According to rev-vdW-DF2, WBr₅(g) + 5/2 CH₃CH₂OH(g) → W(s) + 5/2 CH₃CHO(g) + 5 HBr(g) (remark: this method missed its lab check, putting depositions too far uphill) has a ΔE_elec of reaction of 3.12 eV, a free energy of reaction, ΔGr, at 200 °C and a partial pressure of 1 bar for each gas of -0.27 eV, a free energy of reaction, ΔGr, at 300 °C and a partial pressure of 1 bar for each gas of -0.83 eV and a free energy of reaction, ΔGr, at 400 °C and a partial pressure of 1 bar for each gas of -1.38 eV.

At the r2SCAN+rVV10//rev-vdW-DF2 level, the reaction Mo((CH3)3CN)2Cl2(g) + chd(g) → Mo(s) + C6H6(g) + 2 CH3C(CH2)CH3(g) + H2(g) + N2(g) + 2 HCl(g) (chd: 1,3-cyclohexadiene) (remark: this method missed its lab check, putting depositions too far uphill) shows a ΔE_elec of reaction of 3.04 eV, a free energy of reaction, ΔGr, at 200 °C and a partial pressure of 1 bar for each gas of -0.96 eV, a free energy of reaction, ΔGr, at 300 °C and a partial pressure of 1 bar for each gas of -1.66 eV and a free energy of reaction, ΔGr, at 400 °C and a partial pressure of 1 bar for each gas of -2.37 eV.

According to rev-vdW-DF2, the reaction Ni(dmap)2(g) + 1/2 [Al(N(CH3)2)3]2(g) → Ni(s) + Al(N(CH3)2)2(dmap)(g) + Hdmap(g) + CH3NCH2(g) (Hdmap: 1-dimethylamino-2-propanol, dmap: 1-dimethylamino-2-propoxide) (remark: this method missed its lab check, putting depositions too far uphill) has a ΔE_elec of reaction of 0.09 eV, a free energy of reaction, ΔGr, at 200 °C and a partial pressure of 1 bar for each gas of -1.52 eV, a free energy of reaction, ΔGr, at 300 °C and a partial pressure of 1 bar for each gas of -1.83 eV and a free energy of reaction, ΔGr, at 400 °C and a partial pressure of 1 bar for each gas of -2.13 eV.

According to r2SCAN+rVV10//rev-vdW-DF2, MoBr₄(g) + 6 SiH₂I₂(g) → MoSi₂(s) + SiBr₄(g) + 3 SiI₄(g) + 6 H₂(g) (remark: this method missed its lab check, putting depositions too far uphill) has a ΔE_elec of reaction of -3.59 eV, a free energy of reaction, ΔGr, at 200 °C and a partial pressure of 1 bar for each gas of -4.42 eV, a free energy of reaction, ΔGr, at 300 °C and a partial pressure of 1 bar for each gas of -4.56 eV and a free energy of reaction, ΔGr, at 400 °C and a partial pressure of 1 bar for each gas of -4.70 eV.

According to rev-vdW-DF2, the reaction Cu(acac)2(g) + HCOOH(g) → Cu(s) + Hacac(g) + CH3C(CH2)OH(g) + CH2CO(g) + CO2(g) (Hacac: acetylacetone (enol), acac: acetylacetonate) (remark: this method missed its lab check, putting depositions too far uphill) has a ΔE_elec of reaction of 0.66 eV, a free energy of reaction, ΔGr, at 200 °C and a partial pressure of 1 bar for each gas of -1.03 eV, a free energy of reaction, ΔGr, at 300 °C and a partial pressure of 1 bar for each gas of -1.35 eV and a free energy of reaction, ΔGr, at 400 °C and a partial pressure of 1 bar for each gas of -1.66 eV.